First-principles data

We ran HSE06+D3(BJ) on Pt₂ZrS₄Te₂ (space group C2/m, monoclinic) (remark: doubtful: it includes the strain energy of another functional's geometry) and found that its formation energy per atom is -0.67 eV per atom.
When Hf3Zr2Se7Te3 (space group P3m1) is calculated with vdW-DF-C09 (remark: doubtful: it includes the strain energy of another functional's geometry), the formation energy per atom is -1.24 eV per atom.
When PbMnZnF6 (space group P312) is calculated with r2SCAN, the formation energy per atom is -2.68 eV per atom.
We ran PET-OMAD-S (machine-learned potential) on MoNb₂WAs₄ (space group Pmm2, orthorhombic) and found that its formation energy per atom is -0.43 eV per atom.